Formula, System, Method, Remark, Number of back bonds broken in the simulation cell
GaN(0001) (0.75 ML OH and 0.25 ML H2O filling the Ga top sites) + 3.8 HCl adsorbed per nm², surface unit cell of 1.05 nm², r²SCAN+rVV10, "a rebuilt layer, which a real surface needn't reach; the polar slab has an unscreened field; the starting surface has a lower form", 7